Within HSE06 on r2SCAN geometries, an In atom (bonded to 5 O; to 6 O without the defect; 2.62 Å from the defect) at an O vacancy holding one H (charge +1; as H on metal; the missing O was bonded to 4 In; nearest metals In at 2.0 Å, In at 2.4 Å, In at 2.5 Å, In at 2.6 Å and In at 3.4 Å) in amorphous In2O3 (remark: such values missed their lab check, which had only other elements; a learned potential made the glass) is found to have an indium-115 quadrupolar coupling C_Q of 174 MHz.